Experimentally, MoB2 (phase not stated) has a Young's modulus of 569 GPa. r2SCAN gives hexagonal MoB2 (space group No. 194) a mean density of states in a window of roughly ±0.2 eV centred on EF of 0.183 states/eV per atom, an arithmetic mean of the Voigt and Reuss shear moduli of 234.0 GPa, an E_VRH of 554.8 GPa, an elastic constant C11 of 532.2 GPa, an elastic constant C12 of 183.7 GPa and an elastic constant C13 of 89.04 GPa.
PBE predicts that YSi2 (space group P6/mmm) (+3% biaxial strain in the (0001) plane) has a mean density of states in a window of roughly ±0.2 eV centred on EF of 0.575 states/eV per atom, a total energy per atom referenced to zero strain of 18.49 meV/atom and an average in-plane stress (σxx + σyy)/2 (tensile > 0) of 4.986 GPa.
r2SCAN predicts that cubic TiYO3 (space group No. 221) (fixed YAlO3 cell) has a mean density of states in a window of roughly ±0.2 eV centred on EF of 0.307 states/eV per atom.
r2SCAN+rVV10 predicts that Pd2Pt2GeSi3 (space group Pm) has a mean density of states in a window of roughly ±0.2 eV centred on EF of 0.266 states/eV per atom.
r2SCAN+rVV10 predicts that cubic ZnSe (space group No. 225) has a mean density of states in a window of roughly ±0.2 eV centred on EF of 0.181 states/eV per atom and a mean carrier speed at the Fermi energy of 4.641 10⁵ m/s.
PBE predicts that ReSSe (space group R3m) has a mean density of states in a window of roughly ±0.2 eV centred on EF of 0.699 states/eV per atom and a mean carrier speed at the Fermi energy of 3.491 10⁵ m/s.
LDA predicts that FeIr3 (space group Pm-3m) (remark: not the ground state) has a mean density of states in a window of roughly ±0.2 eV centred on EF of 1.514 states/eV per atom, a near-EF spin polarization of 11.08 % and a highest spin moment of any atom of 1.425 μ_B.
PBEsol gives hexagonal Li6CS (space group No. 187) (+3% (0001) biaxial strain) a mean density of states in a window of roughly ±0.2 eV centred on EF of 0.101 states/eV per atom, a total energy per atom referenced to zero strain of 7.263 meV/atom and an average in-plane stress (σxx + σyy)/2 (tensile > 0) of 3.126 GPa.
PBE predicts that trigonal NbTaSi (space group No. 156) has a mean density of states in a window of roughly ±0.2 eV centred on EF of 0.491 states/eV per atom, a mean carrier speed at the Fermi energy of 5.095 10⁵ m/s, an arithmetic mean of the Voigt and Reuss shear moduli of 38.54 GPa, an E_VRH of 107.1 GPa, an elastic constant C11 of 205.8 GPa and an elastic constant C12 of 115.3 GPa.
r2SCAN predicts that orthorhombic NiPdCoMn (space group No. 47) has a mean density of states in a window of roughly ±0.2 eV centred on EF of 0.533 states/eV per atom, a mean carrier speed at the Fermi energy of 4.624 10⁵ m/s, a near-EF spin polarization of -49.25 % and a highest spin moment of any atom of 3.817 μ_B.
r2SCAN predicts that hexagonal Sc4GeAlC2 (space group No. 187) (+3% uniaxial deformation along [0001], cell otherwise fixed) has a mean density of states in a window of roughly ±0.2 eV centred on EF of 0.335 states/eV per atom.
LDA gives orthorhombic Ni4PtCoMn2 (space group No. 25) a mean density of states in a window of roughly ±0.2 eV centred on EF of 1.269 states/eV per atom, a near-EF spin polarization of 28.47 % and a highest spin moment of any atom of 3.025 μ_B.